Calculated properties

SrGa6 (space group P4/mmm), neutral interstitial H (H_i), supercell of 28 atoms; DFT-LDA; density of states within about 0.4 eV of the Fermi level: 0.312 states/eV per atom
Y2ZrZn3 (space group P-3m1), neutral Zr antisite on the Zn site (Zr_Zn) (8-fold site), supercell of 36 atoms; DFT (PBEsol); density of states within about 0.4 eV of the Fermi level: 0.905 states/eV per atom
SrAg4In8 (space group C2/m), neutral Ag antisite on the In site (Ag_In) (10-fold site), supercell of 26 atoms; r²SCAN+SOC; density of states within about 0.4 eV of the Fermi level: 0.303 states/eV per atom
ScHfZr2N4 (space group P2/m), neutral Hf antisite on the Sc site (Hf_Sc), supercell of 32 atoms; BEEF-vdW; density of states within about 0.4 eV of the Fermi level: 0.294 states/eV per atom
TiNb2Ru6Al3 (space group I4/mmm), neutral missing Ru atom (V_Ru) (next to 4 Al and 4 Nb), supercell of 24 atoms; revTPSS; density of states within about 0.4 eV of the Fermi level: 0.409 states/eV per atom
Ta3W2 (space group I4/mmm); OFR2; density of states within about 0.4 eV of the Fermi level: 0.928 states/eV per atom
Ta2PdS6 (space group C2/m), Ta-site W (W_Ta), 1 out of 6; HSE06+D3(BJ); density of states within about 0.4 eV of the Fermi level: 0.114 states/eV per atom
Zr2MoSi2 (space group P4/mbm), neutral Mo vacancy, 30-atom cell; DFT-LDA; density of states within about 0.4 eV of the Fermi level: 0.447 states/eV per atom
SrPdAs (space group P6_3/mmc); DFT (r2SCAN) (remark: doubtful); density of states within about 0.4 eV of the Fermi level: 0.566 states/eV per atom
CuAl2-type Ta2Ni, Ni-site Ga (Ga_Ni), 1 out of 8; DFT (PBEsol); density of states within about 0.4 eV of the Fermi level: 0.892 states/eV per atom
Cu3SbSe4 (space group Pmn21), P substituting for Se (site 1 of 3), 1 in 16; hybrid DFT (HSE06); density of states within about 0.4 eV of the Fermi level: 0.183 states/eV per atom
Zr3PdAl3Ge2 (space group P31m), Ge-site Zn (Zn_Ge), 1 out of 6; DFT (PBEsol); density of states within about 0.4 eV of the Fermi level: 0.637 states/eV per atom